Calculated properties

Cs₂NaSmCl₆ [Fm3̄m] | r2SCAN+rVV10 | ΔE(VB1–VB2) 0.00 eV
Tl₂BaBe₂F₈ [R3̄m] | r2SCAN+rVV10 | ΔE(VB1–VB2) 0.01 eV
Na3La2(BO3)3 [Amm2] | DFT-r2SCAN | ΔE(VB1–VB2) 0.05 eV
LaIO₅ [C2/c] | DFT-r2SCAN | ΔE(VB1–VB2) 0.04 eV
InIrSe3 [C2/m] | r2SCAN+rVV10 | ΔE(VB1–VB2) 0.51 eV
Na₂SbBr₅ [C2] | r2SCAN+rVV10 | ΔE(VB1–VB2) 0.64 eV
Sr3MgV2O9 [P-3m1] | DFT-r2SCAN | ΔE(VB1–VB2) 0.00 eV
Ta₃TeI₄Cl₃ [P3m1] | r2SCAN+rVV10 | ΔE(VB1–VB2) 0.00 eV
Cs₂SrV₄O₁₂ [P4/mmm] | DFT-r2SCAN | ΔE(VB1–VB2) 0.13 eV
SrCuScTeSe₂ [Cmcm] | r2SCAN+rVV10 | ΔE(VB1–VB2) 0.11 eV
Ra₂PoO [P4/nmm] | r2SCAN+rVV10 | ΔE(VB1–VB2) 0.00 eV
KInSiS₄ [Cmcm] | r2SCAN+rVV10 | ΔE(VB1–VB2) 0.34 eV
C13H8Br3NO [P-1] | r2SCAN+rVV10 | ΔE(VB1–VB2) 0.02 eV
ordered Rb₁.₅K₀.₅MgH₄ [P3̄m1] | DFT-r2SCAN | ΔE(VB1–VB2) 0.23 eV
Cs₂LiGa₃F₁₂ [R3̄m] | DFT-r2SCAN | ΔE(VB1–VB2) 0.00 eV
K2OsO2Br4 [I4/mmm] | r2SCAN+rVV10 | ΔE(VB1–VB2) 0.88 eV